Calculated properties

Crystal & Space group & System & Method & Remark & Electron work function [eV] \\
\hline
Y-Ni-Cu-Ga compound YNi2CuGa4 & R-3m, no. 166 & (11-20) surface plane, film thickness 8.1 Å & vdW-DF2 & - & 4.48 \\
Hf3ZrSeTe7 & Cm, no. 8 & 2D sheet, layer count 2 & OFR2 & - & 4.76 \\
calcium scandium selenide (CaScSe2) & - & (100) thin film, approx. thickness: 8 Å, orientation: {110} (parent cubic basis) & HSE06 & doubtful: this k-mesh is coarse for a metal & 2.69 \\
scandium hafnium nitride (Sc5HfN4) & C2/m, no. 12 & (1 0 0) surface plane, film thickness 20.2 Å & SG4 & - & 2.59 \\
V-Mo compound V5Mo & Cmmm, no. 65 & (1 0 0) surface plane, film thickness 8.5 Å & GGA-PBEsol & - & 4.80 \\
iron palladium oxide (FePd2O6) & P-31m, no. 162 & 2D sheet, layer count 3 & rVV10 & doubtful & 7.12 \\
Pd-Au-Cu-Zn compound PdAu2Cu2Zn2 & C2/m, no. 12 & (0 0 1) surface plane, film thickness 12.5 Å & GGA-PBEsol & - & 4.68 \\
Pd-Au compound Pd8Au3 & - & (100) thin film, approx. thickness: 8 Å, orientation: {510} (parent cubic basis) & r²SCAN & - & 5.00 \\